Relaxed structures from a DFT study of TiB2 (P6/mmm); AlB2-type structure, in shear on (0001) along [2-1-10]

They can include metastable forms, forms that only their symmetry keeps from distorting, and reference structures, such as a clean host or a free molecule. Many lattices were held, and may come from another functional.

The crystal (TiB2), relaxed in r2SCAN with its shear strain held at 1.4% and its other strains free:
{"group": "C2/m", "cell": {"a": 3.025, "b": 5.239, "c": 3.224, "beta": 90.8}, "sites": [["B", "4h", 0, 0.3333, 0.5], ["Ti", "2a", 0, 0, 0]]}

The crystal (TiB2), relaxed in r2SCAN with its shear strain held at 3.5% and its other strains free:
{"group": "C2/m", "cell": {"a": 3.025, "b": 5.238, "c": 3.23, "beta": 92.0}, "sites": [["B", "4h", 0, 0.3333, 0.5], ["Ti", "2a", 0, 0, 0]]}

The crystal (TiB2), relaxed in r2SCAN with its shear strain held at 7% and its other strains free:
{"group": "C2/m", "cell": {"a": 3.027, "b": 5.235, "c": 3.251, "beta": 93.98}, "sites": [["B", "4h", 0, 0.3332, 0.5], ["Ti", "2a", 0, 0, 0]]}

The crystal (TiB2), relaxed in r2SCAN with its shear strain held at 10.5% and its other strains free:
{"group": "C2/m", "cell": {"a": 3.03, "b": 5.23, "c": 3.283, "beta": 95.92}, "sites": [["B", "4h", 0, 0.3331, 0.5], ["Ti", "2a", 0, 0, 0]]}

The crystal (TiB2), relaxed in r2SCAN with its shear strain held at 14% and its other strains free:
{"group": "C2/m", "cell": {"a": 3.034, "b": 5.225, "c": 3.329, "beta": 97.79}, "sites": [["B", "4h", 0, 0.3329, 0.5], ["Ti", "2a", 0, 0, 0]]}

The crystal (TiB2), relaxed in r2SCAN with its shear strain held at 17.5% and its other strains free:
{"group": "C2/m", "cell": {"a": 3.038, "b": 5.218, "c": 3.386, "beta": 99.59}, "sites": [["B", "4h", 0, 0.3327, 0.5], ["Ti", "2a", 0, 0, 0]]}

The crystal (TiB2), relaxed in r2SCAN with its shear strain held at 21% and its other strains free:
{"group": "C2/m", "cell": {"a": 3.043, "b": 5.21, "c": 3.451, "beta": 101.31}, "sites": [["B", "4h", 0, 0.3324, 0.5], ["Ti", "2a", 0, 0, 0]]}

The crystal (TiB2), relaxed in r2SCAN with its shear strain held at 24.5% and its other strains free:
{"group": "C2/m", "cell": {"a": 3.047, "b": 5.2, "c": 3.525, "beta": 102.94}, "sites": [["B", "4h", 0, 0.3321, 0.5], ["Ti", "2a", 0, 0, 0]]}

The crystal (TiB2), relaxed in r2SCAN with its shear strain held at 31.5% and its other strains free:
{"group": "C2/m", "cell": {"a": 3.053, "b": 5.178, "c": 3.694, "beta": 105.95}, "sites": [["B", "4h", 0, 0.3313, 0.5], ["Ti", "2a", 0, 0, 0]]}

The crystal (TiB2), relaxed in r2SCAN with its shear strain held at 35% and its other strains free:
{"group": "C2/m", "cell": {"a": 3.057, "b": 5.165, "c": 3.781, "beta": 107.36}, "sites": [["B", "4h", 0, 0.3307, 0.5], ["Ti", "2a", 0, 0, 0]]}

The crystal (TiB2), relaxed in r2SCAN with its shear strain held at 38.5% and its other strains free:
{"group": "C2/m", "cell": {"a": 3.062, "b": 5.15, "c": 3.87, "beta": 108.7}, "sites": [["B", "4h", 0, 0.3299, 0.5], ["Ti", "2a", 0, 0, 0]]}

The crystal (TiB2), relaxed in r2SCAN with its shear strain held at 28% and its other strains free:
{"group": "C2/m", "cell": {"a": 3.05, "b": 5.19, "c": 3.606, "beta": 104.49}, "sites": [["B", "4h", 0, 0.3317, 0.5], ["Ti", "2a", 0, 0, 0]]}

The crystal (TiB2), relaxed in PBEsol with its shear strain held at 1.4% and its other strains free:
{"group": "C2/m", "cell": {"a": 3.018, "b": 5.226, "c": 3.187, "beta": 90.8}, "sites": [["B", "4h", 0, 0.3333, 0.5], ["Ti", "2a", 0, 0, 0]]}

The crystal (TiB2), relaxed in PBEsol with its shear strain held at 3.5% and its other strains free:
{"group": "C2/m", "cell": {"a": 3.018, "b": 5.225, "c": 3.192, "beta": 92.0}, "sites": [["B", "4h", 0, 0.3333, 0.5], ["Ti", "2a", 0, 0, 0]]}

The crystal (TiB2), relaxed in PBEsol with its shear strain held at 7% and its other strains free:
{"group": "C2/m", "cell": {"a": 3.019, "b": 5.222, "c": 3.213, "beta": 93.98}, "sites": [["B", "4h", 0, 0.3332, 0.5], ["Ti", "2a", 0, 0, 0]]}

The crystal (TiB2), relaxed in PBEsol with its shear strain held at 10.5% and its other strains free:
{"group": "C2/m", "cell": {"a": 3.022, "b": 5.217, "c": 3.246, "beta": 95.91}, "sites": [["B", "4h", 0, 0.333, 0.5], ["Ti", "2a", 0, 0, 0]]}

The crystal (TiB2), relaxed in PBEsol with its shear strain held at 14% and its other strains free:
{"group": "C2/m", "cell": {"a": 3.026, "b": 5.21, "c": 3.292, "beta": 97.79}, "sites": [["B", "4h", 0, 0.3327, 0.5], ["Ti", "2a", 0, 0, 0]]}

The crystal (TiB2), relaxed in PBEsol with its shear strain held at 17.5% and its other strains free:
{"group": "C2/m", "cell": {"a": 3.029, "b": 5.201, "c": 3.348, "beta": 99.58}, "sites": [["B", "4h", 0, 0.3324, 0.5], ["Ti", "2a", 0, 0, 0]]}

The crystal (TiB2), relaxed in PBEsol with its shear strain held at 21% and its other strains free:
{"group": "C2/m", "cell": {"a": 3.033, "b": 5.191, "c": 3.414, "beta": 101.3}, "sites": [["B", "4h", 0, 0.3321, 0.5], ["Ti", "2a", 0, 0, 0]]}

The crystal (TiB2), relaxed in PBEsol with its shear strain held at 24.5% and its other strains free:
{"group": "C2/m", "cell": {"a": 3.036, "b": 5.179, "c": 3.49, "beta": 102.92}, "sites": [["B", "4h", 0, 0.3317, 0.5], ["Ti", "2a", 0, 0, 0]]}

The crystal (TiB2), relaxed in PBEsol with its shear strain held at 31.5% and its other strains free:
{"group": "C2/m", "cell": {"a": 3.041, "b": 5.152, "c": 3.661, "beta": 105.91}, "sites": [["B", "4h", 0, 0.3309, 0.5], ["Ti", "2a", 0, 0, 0]]}

The crystal (TiB2), relaxed in PBEsol with its shear strain held at 35% and its other strains free:
{"group": "C2/m", "cell": {"a": 3.045, "b": 5.136, "c": 3.749, "beta": 107.3}, "sites": [["B", "4h", 0, 0.3302, 0.5], ["Ti", "2a", 0, 0, 0]]}

The crystal (TiB2), relaxed in PBEsol with its shear strain held at 28% and its other strains free:
{"group": "C2/m", "cell": {"a": 3.039, "b": 5.166, "c": 3.571, "beta": 104.47}, "sites": [["B", "4h", 0, 0.3313, 0.5], ["Ti", "2a", 0, 0, 0]]}

The crystal (TiB2), relaxed in RPBE with its shear strain held at 1.4% and its other strains free:
{"group": "C2/m", "cell": {"a": 3.048, "b": 5.28, "c": 3.248, "beta": 90.8}, "sites": [["B", "4h", 0, 0.3333, 0.5], ["Ti", "2a", 0, 0, 0]]}

The crystal (TiB2), relaxed in RPBE with its shear strain held at 3.5% and its other strains free:
{"group": "C2/m", "cell": {"a": 3.049, "b": 5.279, "c": 3.254, "beta": 92.0}, "sites": [["B", "4h", 0, 0.3333, 0.5], ["Ti", "2a", 0, 0, 0]]}

The crystal (TiB2), relaxed in RPBE with its shear strain held at 7% and its other strains free:
{"group": "C2/m", "cell": {"a": 3.051, "b": 5.276, "c": 3.275, "beta": 93.98}, "sites": [["B", "4h", 0, 0.3332, 0.5], ["Ti", "2a", 0, 0, 0]]}

The crystal (TiB2), relaxed in RPBE with its shear strain held at 10.5% and its other strains free:
{"group": "C2/m", "cell": {"a": 3.054, "b": 5.271, "c": 3.308, "beta": 95.92}, "sites": [["B", "4h", 0, 0.333, 0.5], ["Ti", "2a", 0, 0, 0]]}

The crystal (TiB2), relaxed in RPBE with its shear strain held at 14% and its other strains free:
{"group": "C2/m", "cell": {"a": 3.058, "b": 5.264, "c": 3.355, "beta": 97.79}, "sites": [["B", "4h", 0, 0.3328, 0.5], ["Ti", "2a", 0, 0, 0]]}

The crystal (TiB2), relaxed in RPBE with its shear strain held at 17.5% and its other strains free:
{"group": "C2/m", "cell": {"a": 3.062, "b": 5.256, "c": 3.413, "beta": 99.59}, "sites": [["B", "4h", 0, 0.3325, 0.5], ["Ti", "2a", 0, 0, 0]]}

The crystal (TiB2), relaxed in RPBE with its shear strain held at 21% and its other strains free:
{"group": "C2/m", "cell": {"a": 3.066, "b": 5.247, "c": 3.48, "beta": 101.3}, "sites": [["B", "4h", 0, 0.3322, 0.5], ["Ti", "2a", 0, 0, 0]]}

The crystal (TiB2), relaxed in RPBE with its shear strain held at 24.5% and its other strains free:
{"group": "C2/m", "cell": {"a": 3.07, "b": 5.236, "c": 3.556, "beta": 102.93}, "sites": [["B", "4h", 0, 0.3319, 0.5], ["Ti", "2a", 0, 0, 0]]}

The crystal (TiB2), relaxed in RPBE with its shear strain held at 31.5% and its other strains free:
{"group": "C2/m", "cell": {"a": 3.077, "b": 5.211, "c": 3.729, "beta": 105.92}, "sites": [["B", "4h", 0, 0.3311, 0.5], ["Ti", "2a", 0, 0, 0]]}

The crystal (TiB2), relaxed in RPBE with its shear strain held at 35% and its other strains free:
{"group": "C2/m", "cell": {"a": 3.081, "b": 5.196, "c": 3.819, "beta": 107.31}, "sites": [["B", "4h", 0, 0.3305, 0.5], ["Ti", "2a", 0, 0, 0]]}

The crystal (TiB2), relaxed in RPBE with its shear strain held at 28% and its other strains free:
{"group": "C2/m", "cell": {"a": 3.073, "b": 5.224, "c": 3.638, "beta": 104.47}, "sites": [["B", "4h", 0, 0.3315, 0.5], ["Ti", "2a", 0, 0, 0]]}
